Crystal & Symmetry & Theory & Electrons per atom (filled shells, Y 4d) & Band centre from the Fermi level (filled shells, Y 4d) [eV] & Electrons per atom (filled shells, Ga 4s) & Band centre from the Fermi level (filled shells, Ga 4s) [eV] & Electrons per atom (filled shells, Ga 4p) & Band centre from the Fermi level (filled shells, Ga 4p) [eV] \\
\hline
tetragonal Ga₂OY₄ & I4/mmm & DFT (r2SCAN) & 1.8 & -2.31 & 1.2 & -6.18 & 2.7 & -1.53 \\